First-principles data

1. La2Pt4B (P21/m): GGA-PBEsol net moment 0.00 μB/atom
2. TiW8 (I4/mmm): r²SCAN net moment 0.00 μB/atom
3. Sc2RuRh (Fm-3m): r²SCAN net moment 0.00 μB/atom
4. CeAu2Al2 (P4/nmm): r²SCAN net moment 0.00 μB/atom